{"formula": "Si(OSiH3)(OH)F–OSiH3 + H2O (aqueous Si–O cleavage assisted by H3PO4, SiO2 cluster model)", "case": "associative attack at 1 molar etchant, with 3 more water molecules included explicitly", "xc": "ωB97M-V/SMD//B3LYP-D4", "remark": "this method missed its lab check", "Gibbs energy barrier at 25 °C (largest rise from the reactants or any minimum reached first) [kJ/mol]": 64.5, "log10 of the Eyring rate per bond in s⁻¹ (25 °C, 1 mol/L of etchant)": 1.5, "log10 of the second-order Eyring rate constant per bond in L mol⁻¹ s⁻¹ (25 °C, dilute limit)": 1.5}
{"formula": "H3O⁺-assisted cleavage of the Si–O bond by H3PO4 in water for the Si(OH)3-OSiH3 cluster model of SiO2", "case": "1 M pre-complexed etchant, +3 explicit H2O, associative route", "xc": "ωB97M-V/SMD//B3LYP-D4", "remark": "this method missed its lab check; a lower path may exist", "Gibbs energy barrier at 25 °C (largest rise from the reactants or any minimum reached first) [kJ/mol]": 67.2, "log10 of the Eyring rate per bond in s⁻¹ (25 °C, 1 mol/L of preassociated etchant)": 1.0}
{"formula": "HF attack on Ge(OH)3-OH in water with cleavage of the Ge-O bond", "case": "associative attack at 1 molar etchant, with 3 more water molecules included explicitly", "xc": "PBE0-D3(BJ)/SMD//B3LYP-D4", "remark": "this method missed its lab check", "Gibbs energy barrier at 25 °C (largest rise from the reactants or any minimum reached first) [kJ/mol]": 39.1, "log10 of the Eyring rate per bond in s⁻¹ (25 °C, 1 mol/L of etchant)": 5.9}
{"formula": "silicon–hydrogen bond hydrolysis in Si(OH)F2-H by liquid water", "case": "alternative associative route rather than the lowest found, in neat water with 3 additional explicit waters", "xc": "DLPNO-CCSD(T)/CBS//B3LYP-D4 plus ωB97M-V/SMD solvation", "remark": "this method missed its lab check", "Gibbs energy barrier at 25 °C (largest rise from the reactants or any minimum reached first) [kJ/mol]": 87.4}
{"formula": "the aqueous cleavage of the Si-N bond of Si(NH2)3-N(CH3)2 (a cluster model of SiCN) by water (helped by H3PO4)", "case": "3 further explicit waters, etchant at 1 mol/L, associative path", "xc": "ωB97M-V/C-PCM//B3LYP-D4", "remark": "this method missed its lab check; probably overstates the barrier, as another protonated group would leave first; ωB97M-V's Si-N barriers are far below those from measured etch rates", "Gibbs energy barrier at 25 °C (largest rise from the reactants or any minimum reached first, even off the path) [kJ/mol]": 73.0, "log10 of the Eyring rate per bond in s⁻¹ (25 °C, 1 mol/L of etchant)": 0.0}
{"formula": "cleavage of the Zr-N bond by aqueous F⁻ in the Zr(OH)3-NH2 cluster model of an oxidized Zr nitride surface", "case": "plus 3 explicit H2O, etchant conc. 1 M, route beginning with attachment of the incoming group to the metal", "xc": "PBE0-D3(BJ)/SMD//B3LYP-D4", "remark": "this method missed its lab check; the metal has fewer neighbors than in many solids, so may react far more easily than its film; the metal may hold too few waters; ωB97M-V's barriers on metals are below measured ones", "Gibbs energy barrier at 25 °C (largest rise from the reactants or any minimum reached first) [kJ/mol]": 35.2, "log10 of the Eyring rate per bond in s⁻¹ (25 °C, 1 mol/L of etchant)": 6.6}
{"formula": "OH⁻ attack on the germanium model cluster GeH(GeH3)2-H in water with cleavage of the Ge–H bond", "case": "no further explicit waters, etchant at 1 mol/L, direct path with no adduct", "xc": "r²SCAN-D4/SMD//B3LYP-D4", "remark": "this method missed its lab check; rough, as its top isn't a saddle; with so few waters the separated reactants lie too high, so the etchant seems too reactive; ωB97M-V's barriers for Ge and SiGe are far above those from measured etch rates", "Gibbs energy barrier at 25 °C (largest rise from the reactants or any minimum reached first) [kJ/mol]": 77.3, "log10 of the Eyring rate per bond in s⁻¹ (25 °C, 1 mol/L of etchant)": -0.8}
{"formula": "F⁻-induced Si–N bond scission in Si(OH)3-NHSi(OH)3 (a cluster representing silicon nitride) in water", "case": "associative attack at 1 molar etchant, with 3 more water molecules included explicitly", "xc": "ωB97M-V/SMD//B3LYP-D4", "remark": "this method missed its lab check; ωB97M-V's Si-N barriers are far below those from measured etch rates", "Gibbs energy barrier at 25 °C (largest rise from the reactants or any minimum reached first) [kJ/mol]": 52.1, "log10 of the Eyring rate per bond in s⁻¹ (25 °C, 1 mol/L of etchant)": 3.7, "log10 of the second-order Eyring rate constant per bond in L mol⁻¹ s⁻¹ (25 °C, dilute limit)": 3.7}
{"formula": "breaking of the Si-N bond by OH⁻(aq) in SiN_x modeled as the cluster SiH(OH)2-NHSiH3", "case": "microsolvated by 3 extra waters, 1 mol/L etchant, associative route, not the most favorable path found", "xc": "ωB97M-V/SMD//B3LYP-D4", "remark": "this method missed its lab check; ωB97M-V's Si-N barriers are far below those from measured etch rates", "Gibbs energy barrier at 25 °C (largest rise from the reactants or any minimum reached first) [kJ/mol]": 49.7}
{"formula": "Si-O bond breaking by H2O in the water-solvated Si(OH)3-OSiH3 cluster model of SiO2", "case": "1 further explicit water, in pure water, associative path", "xc": "DLPNO-CCSD(T)/CBS//B3LYP-D4 plus ωB97M-V/SMD solvation", "remark": "this method missed its lab check", "Gibbs energy barrier at 25 °C (largest rise from the reactants or any minimum reached first) [kJ/mol]": 121.7, "log10 of the Eyring rate per bond in s⁻¹ (25 °C, in pure water)": -8.5}
{"formula": "HF attack on an Y(OH)F(H2O)-OY(OH)2(H2O) cluster representing Y2O3 with Y–O bond rupture in aqueous medium", "case": "3 additional explicit water molecules, 1 M etchant, alternative to the lowest pathway found, incoming group binds to the metal first", "xc": "PBE0-D3(BJ)/SMD//B3LYP-D4", "remark": "this method missed its lab check; the metal has fewer neighbors than in many solids, so may react far more easily than its film; the metal may hold too few waters; ωB97M-V's barriers on metals are below measured ones; forms with a further bridge, which can be much lower, were left out", "Gibbs energy barrier at 25 °C (largest rise from the reactants or any minimum reached first) [kJ/mol]": 45.1}
{"formula": "the aqueous cleavage of the Si-N bond of Si(NH2)3-N(SiH3)2 (a cluster model of silicon nitride) by two HF", "case": "3 further explicit waters, etchant at 1 mol/L, its parts already together, associative path", "xc": "ωB97M-V/SMD//B3LYP-D4", "remark": "this method missed its lab check; probably overstates the barrier, as another protonated group would leave first; another path, with a much lower barrier, may be taken instead; ωB97M-V's Si-N barriers are far below those from measured etch rates", "Gibbs energy barrier at 25 °C (largest rise from the reactants or any minimum reached first) [kJ/mol]": 79.6, "log10 of the Eyring rate per bond in s⁻¹ (25 °C, 1 mol/L of preassociated etchant)": -1.2}
{"formula": "Ge(OH)3-NHGe(OH)3 + H2O reaction (aq, Ge–N cleavage, cluster model of oxidized Ge nitride surface)", "case": "alternative associative route rather than the lowest found, in neat water with 3 additional explicit waters", "xc": "r²SCAN-D4/SMD//B3LYP-D4", "remark": "this method missed its lab check", "Gibbs energy barrier at 25 °C (largest rise from the reactants or any minimum reached first) [kJ/mol]": 36.5}
{"formula": "HF attack on the germanium model cluster GeH(GeH3)(OH)-GeH3 with Ge–Ge bond rupture in aqueous solution", "case": "with 3 extra explicit water molecules and 1 M etchant, via a direct route with no adduct, other than the lowest route identified", "xc": "ωB97M-V/C-PCM//B3LYP-D4", "remark": "this method missed its lab check; ωB97M-V's barriers for Ge and SiGe are far above those from measured etch rates", "Gibbs energy barrier at 25 °C (largest rise from the reactants or any minimum reached first) [kJ/mol]": 152.2}
{"formula": "Si-H oxidation of SiHF2-H by CH3COOOH(aq)", "case": "stepwise oxidation mechanism, 3 additional explicit waters, etchant concentration 1 mol/L", "xc": "r²SCAN-D4/SMD//B3LYP-D4", "remark": "this method missed its lab check", "Gibbs energy barrier at 25 °C (largest rise from the reactants or any minimum reached first) [kJ/mol]": 25.1, "log10 of the Eyring rate per bond in s⁻¹ (25 °C, 1 mol/L of etchant)": 8.4}
{"formula": "Si(OH)2F–OSiH3 + H2O (aqueous Si–O cleavage assisted by NH3, SiO2 cluster model)", "case": "associative attack at 1 molar etchant, with 3 more water molecules included explicitly", "xc": "r²SCAN-D4/SMD//B3LYP-D4", "remark": "this method missed its lab check", "Gibbs energy barrier at 25 °C (largest rise from the reactants or any minimum reached first) [kJ/mol]": 34.5, "log10 of the Eyring rate per bond in s⁻¹ (25 °C, 1 mol/L of etchant)": 6.8}
{"formula": "aqueous reaction of H2SO4 with Si(NH2)2(OH)–NHSiH3 (a molecular model of silicon nitride) to cleave the Si–N linkage", "case": "1 M pre-complexed etchant, +3 explicit H2O, associative route", "xc": "LC-ωPBE-D3(BJ)/SMD//B3LYP-D4", "remark": "this method missed its lab check; probably overstates the barrier, as another protonated group would leave first; ωB97M-V's Si-N barriers are far below those from measured etch rates", "Gibbs energy barrier at 25 °C (largest rise from the reactants or any minimum reached first) [kJ/mol]": 34.7, "log10 of the Eyring rate per bond in s⁻¹ (25 °C, 1 mol/L of preassociated etchant)": 6.7}
{"formula": "Ge(OH)3-OGe(OH)3 + NH2OH(aq) (Ge–O cleavage, attack via the etchant's O, GeO2 cluster model)", "case": "associative attack at 1 molar etchant, with 3 more water molecules included explicitly", "xc": "LC-ωPBE-D3(BJ)/SMD//B3LYP-D4", "remark": "this method missed its lab check", "Gibbs energy barrier at 25 °C (largest rise from the reactants or any minimum reached first) [kJ/mol]": 57.7, "log10 of the Eyring rate per bond in s⁻¹ (25 °C, 1 mol/L of etchant)": 2.7}
{"formula": "breaking of the Si-N bond by HF2⁻(aq) in SiN_x modeled as the cluster Si(NH2)2F-NHSiH3", "case": "microsolvated by 6 extra waters, 1 mol/L etchant, associative route, not the most favorable path found", "xc": "r²SCAN-D4/SMD//B3LYP-D4", "remark": "this method missed its lab check; ωB97M-V's Si-N barriers are far below those from measured etch rates", "Gibbs energy barrier at 25 °C (largest rise from the reactants or any minimum reached first) [kJ/mol]": 65.4}
{"formula": "the aqueous cleavage of the Si-O bond of Si(OH)2-O in the ring Si(OH)2O(Si(OH)2O)3 (a cluster model of SiO2) by H3PO4", "case": "3 further explicit waters, etchant at 1 mol/L, an alternative to the lowest path found, associative path", "xc": "ωB97M-V/C-PCM//B3LYP-D4", "remark": "this method missed its lab check", "Gibbs energy barrier at 25 °C (largest rise from the reactants or any minimum reached first) [kJ/mol]": 63.6}
{"formula": "the aqueous oxidation of the Si-H bond of Si-H on the dimer of a nine-atom cage cut from Si(100) and capped with H (a cluster model of silicon) by HO2⁻", "case": "3 further explicit waters, etchant at 1 mol/L, multistep oxidation", "xc": "r²SCAN-D4/SMD//B3LYP-D4", "remark": "this method missed its lab check", "Gibbs energy barrier at 25 °C (largest rise from the reactants or any minimum reached first) [kJ/mol]": 36.2, "log10 of the Eyring rate per bond in s⁻¹ (25 °C, 1 mol/L of etchant)": 6.4}
{"formula": "Si–C bond scission in SiF3–CH3 (low-k SiCOH cluster model) by HF together with H3O⁺ in water", "case": "1 M pre-complexed etchant, +3 explicit H2O, associative route", "xc": "PBE0-D3(BJ)/SMD//B3LYP-D4", "remark": "this method missed its lab check", "Gibbs energy barrier at 25 °C (largest rise from the reactants or any minimum reached first) [kJ/mol]": 152.6, "log10 of the Eyring rate per bond in s⁻¹ (25 °C, 1 mol/L of preassociated etchant)": -13.9}
{"formula": "splitting of the Si–O linkage of Si(NHSiH3)2(OH)-OSiH3 (a molecular model of silicon oxynitride) by the HF2⁻ anion in aqueous media", "case": "associative attack at 1 molar etchant, with 3 more water molecules included explicitly", "xc": "ωB97M-V/SMD//B3LYP-D4", "remark": "this method missed its lab check", "Gibbs energy barrier at 25 °C (largest rise from the reactants or any minimum reached first) [kJ/mol]": 45.6, "log10 of the Eyring rate per bond in s⁻¹ (25 °C, 1 mol/L of etchant)": 4.8, "log10 of the second-order Eyring rate constant per bond in L mol⁻¹ s⁻¹ (25 °C, dilute limit)": 4.8}
{"formula": "Si-O bond-breaking reaction between the SiON model cluster SiF3-OSi(NH2)3 and water in aqueous solution", "case": "model with 3 extra explicit waters, reacting associatively in pure water", "xc": "LC-ωPBE-D3(BJ)/SMD//B3LYP-D4", "remark": "this method missed its lab check; a lower path may exist", "Gibbs energy barrier at 25 °C (largest rise from the reactants or any minimum reached first) [kJ/mol]": 60.3, "log10 of the Eyring rate per bond in s⁻¹ (25 °C, in pure water)": 2.2}
{"formula": "oxidative attack of aqueous HO2⁻ on the Ge–Si bond of the GeH2(SiH3)–SiH3 cluster model of SiGe", "case": "no further explicit waters, etchant at 1 mol/L, an alternative to the lowest path found, multistep oxidation", "xc": "r²SCAN-D4/SMD//B3LYP-D4", "remark": "this method missed its lab check; rough, as a constrained structure stands in for a saddle; with so few waters the separated reactants lie too high, so the etchant seems too reactive; ωB97M-V's barriers for Ge and SiGe are far above those from measured etch rates", "Gibbs energy barrier at 25 °C (largest rise from the reactants or any minimum reached first) [kJ/mol]": 25.2}
{"formula": "the aqueous cleavage of the Si-O bond of Si(OH)3-OGe(OH)3 (a cluster model of SiGe's oxide) by H3PO4", "case": "3 further explicit waters, etchant at 1 mol/L, associative path", "xc": "ωB97M-V/SMD//B3LYP-D4", "remark": "this method missed its lab check", "Gibbs energy barrier at 25 °C (largest rise from the reactants or any minimum reached first) [kJ/mol]": 61.6, "log10 of the Eyring rate per bond in s⁻¹ (25 °C, 1 mol/L of etchant)": 2.0, "log10 of the second-order Eyring rate constant per bond in L mol⁻¹ s⁻¹ (25 °C, dilute limit)": 2.0}
{"formula": "Ge–Si oxidation by H2O2(aq) in SiGe modeled as the Ge(SiH3)(OH)2-SiH3 cluster", "case": "1 further explicit water, etchant at 1 mol/L, multistep oxidation", "xc": "ωB97M-V/SMD//B3LYP-D4", "remark": "this method missed its lab check; ωB97M-V's barriers for Ge and SiGe are far above those from measured etch rates", "Gibbs energy barrier at 25 °C (largest rise from the reactants or any minimum reached first) [kJ/mol]": 99.0, "log10 of the Eyring rate per bond in s⁻¹ (25 °C, 1 mol/L of etchant)": -4.6, "log10 of the second-order Eyring rate constant per bond in L mol⁻¹ s⁻¹ (25 °C, dilute limit)": -4.6}
{"formula": "HF attack on a Si(OSiH3)2(OH)-OH cluster representing SiO2 with Si–O bond rupture in aqueous medium", "case": "microsolvated by 3 extra waters, 1 mol/L etchant, associative route, not the most favorable path found", "xc": "PBE0-D3(BJ)/SMD//B3LYP-D4", "remark": "this method missed its lab check", "Gibbs energy barrier at 25 °C (largest rise from the reactants or any minimum reached first) [kJ/mol]": 66.4}
{"formula": "Si–Si scission by aqueous HF/H3O⁺ in SiH(SiH3)2-SiH3 (Si cluster model)", "case": "with 3 additional explicit waters, etchant as a preformed complex at 1 M, direct adduct-free alternative to the lowest pathway located", "xc": "PBE0-D3(BJ)/SMD//B3LYP-D4", "remark": "this method missed its lab check", "Gibbs energy barrier at 25 °C (largest rise from the reactants or any minimum reached first) [kJ/mol]": 153.0}
{"formula": "HF attack on the germanium model cluster Ge(GeH3)2F-GeH3 with Ge–Ge bond rupture in aqueous solution", "case": "adduct-free direct pathway, 1 M etchant, 3 added explicit waters", "xc": "LC-ωPBE-D3(BJ)/SMD//B3LYP-D4", "remark": "this method missed its lab check; ωB97M-V's barriers for Ge and SiGe are far above those from measured etch rates", "Gibbs energy barrier at 25 °C (largest rise from the reactants or any minimum reached first) [kJ/mol]": 159.2, "log10 of the Eyring rate per bond in s⁻¹ (25 °C, 1 mol/L of etchant)": -15.1}
{"formula": "aqueous Hf(OH)3-OHf(OH)3 + H2O2 reaction (Hf–O cleaved, etchant O–O bond preserved, HfO2 cluster model)", "case": "plus 3 explicit H2O, etchant conc. 1 M, route beginning with attachment of the incoming group to the metal", "xc": "ωB97M-V/C-PCM//B3LYP-D4", "remark": "this method missed its lab check; the metal has fewer neighbors than in many solids, so may react far more easily than its film; the metal may hold too few waters; ωB97M-V's barriers on metals are below measured ones; forms with a further bridge, which can be much lower, were left out", "Gibbs energy barrier at 25 °C (largest rise from the reactants or any minimum reached first) [kJ/mol]": 72.0, "log10 of the Eyring rate per bond in s⁻¹ (25 °C, 1 mol/L of etchant)": 0.2}
{"formula": "Si–N bond cleavage in Si(NH2)2(OH)-NHSiH3 (silicon nitride cluster model) via acid hydrolysis with aqueous H3O⁺", "case": "associative attack at 1 molar etchant, with 3 more water molecules included explicitly", "xc": "DLPNO-CCSD(T)/CBS//B3LYP-D4 plus ωB97M-V/SMD solvation", "remark": "this method missed its lab check; probably overstates the barrier, as another protonated group would leave first; ωB97M-V's Si-N barriers are far below those from measured etch rates", "Gibbs energy barrier at 25 °C (largest rise from the reactants or any minimum reached first) [kJ/mol]": 69.2, "log10 of the Eyring rate per bond in s⁻¹ (25 °C, 1 mol/L of etchant)": 0.7}